| compound | space group | functional | result |
|---|---|---|---|
| RbInTe$_{2}$ | I4/mcm, No. 140 | PBE | density 4.89 g/cm³; energy above competing phases -47 meV/atom; cohesive energy 2.69 eV/atom |
| Ag2TiBr6 | C2 | HSE06 | computed least direct gap 2.05 eV |